DFT results

- Heusler SnCo2Mn, substitutional Rh on the Co site (Rh_Co), 1-in-16 replacement: LDA (remark: doubtful: the average over energy may be far from the value at the Fermi level itself, and can even change the other way) spin polarization near EF 26.97 %